Compound, Symmetry, Method, Remark, Energy of mixing from Y6As5Bi and Y6P5Bi in the C2/m structure [meV/atom]
Y6As2P3Bi, C2, LAK, doubtful: it includes the strain energy of another functional's geometry, 5.707